## OsAl (Pm-3m), free-standing 0.59 nm diameter [100] nanowire, 6 atoms per repeat, as Al3Os3, 300 K, current along the wire
RPBE on rescaled r2SCAN geometries results
remark: not checked against measurements; its moments gain little, and may vanish with more k-points
ballistic conductance: 4.71 G₀
Sharvin conductance per unit cross section GSh/A: 1.32 ×10¹⁵ S/m²
bulk-normalized ballistic conductance per area: 1.07
ratio of electrical conductivity to that of the bulk for a common constant relaxation time: 0.602
ratio of majority-spin to total ballistic conductance: 39 %

## TaSi2 (tantalum disilicide) (P6222), isolated [0001] nanowire with a diameter of 1 nm, made, 36 atoms per repeat, as Ta12Si24, 300 K, current along the wire
r2SCAN results
remark: not checked against measurements; partly reconstructed from the ideal cut
ballistic conductance: 1.89 G₀
Sharvin conductance per unit cross section GSh/A: 0.185 ×10¹⁵ S/m²
bulk-normalized ballistic conductance per area: 0.553
ratio of electrical conductivity to that of the bulk for a common constant relaxation time: 0.194

## RuSi (ruthenium monosilicide) (Pm-3m), isolated [111] nanowire with a diameter of 0.87 nm, made, 24 atoms per repeat, as Ru12Si12, 300 K, current along the wire
r2SCAN results
remark: not checked against measurements
G_ball (ΔEF = -0.2 eV): 6.00 G₀
G_ball (ΔEF = -0.1 eV): 6.91 G₀
G_ball (ΔEF = +0.1 eV): 6.47 G₀
G_ball (ΔEF = +0.2 eV): 6.96 G₀

## Al3Pd2 (P-3m1), isolated [2-1-10] nanowire with a diameter of 0.58 nm, made, 7 atoms per repeat, as Al4Pd3, 300 K, current along the wire
PBEsol on rescaled r2SCAN geometries results
remark: not checked against measurements
G_ball (ΔEF = -0.2 eV): 2.65 G₀
G_ball (ΔEF = -0.1 eV): 4.72 G₀
G_ball (ΔEF = +0.1 eV): 3.46 G₀
G_ball (ΔEF = +0.2 eV): 3.87 G₀

## NiSi (Pnma), free-standing 1.51 nm diameter [001] nanowire, 84 atoms per repeat, as Ni42Si42, 300 K, current along the wire
RPBE on rescaled r2SCAN geometries results
remark: not checked against measurements; partly reconstructed from the ideal cut
G_ball (ΔEF = -0.2 eV): 4.82 G₀
G_ball (ΔEF = -0.1 eV): 5.23 G₀
G_ball (ΔEF = +0.1 eV): 5.16 G₀
G_ball (ΔEF = +0.2 eV): 6.06 G₀

## AlPt (P213), isolated [100] nanowire with a diameter of 2.1 nm, made, 116 atoms per repeat, as Al58Pt58, 300 K, current along the wire
PBEsol on rescaled r2SCAN geometries results
remark: not checked against measurements; the k-mesh may miscount a channel
G_ball (ΔEF = -0.2 eV): 8.29 G₀
G_ball (ΔEF = -0.1 eV): 8.10 G₀
G_ball (ΔEF = +0.1 eV): 5.96 G₀
G_ball (ΔEF = +0.2 eV): 6.05 G₀

## Au (gold) (Fm-3m), isolated [110] nanowire with a diameter of 2.05 nm, made, 55 atoms per repeat, 300 K, current along the wire
r2SCAN results
remark: not checked against measurements
G_ball (ΔEF = -0.2 eV): 37.4 G₀
G_ball (ΔEF = -0.1 eV): 36.7 G₀
G_ball (ΔEF = +0.1 eV): 37.5 G₀
G_ball (ΔEF = +0.2 eV): 38.1 G₀

## HfSi2 (hafnium disilicide) (Cmcm), isolated [100] nanowire with a diameter of 0.92 nm, made, 15 atoms per repeat, as Hf5Si10, 300 K, current along the wire
r2SCAN results
remark: not checked against measurements; partly reconstructed from the ideal cut; magnetic here, unlike the bulk, perhaps spuriously; its moments gain little, and may vanish with more k-points
G_ball (ΔEF = -0.2 eV): 3.35 G₀
G_ball (ΔEF = -0.1 eV): 2.25 G₀
G_ball (ΔEF = +0.1 eV): 2.87 G₀
G_ball (ΔEF = +0.2 eV): 3.54 G₀

## TiN (Fm-3m), free-standing 1.58 nm diameter [110] nanowire, 62 atoms per repeat, as Ti31N31, 300 K, current along the wire
r2SCAN results
remark: not checked against measurements; magnetic here, unlike the bulk, perhaps spuriously
G_ball (ΔEF = -0.2 eV): 9.21 G₀
G_ball (ΔEF = -0.1 eV): 9.42 G₀
G_ball (ΔEF = +0.1 eV): 10.7 G₀
G_ball (ΔEF = +0.2 eV): 12.1 G₀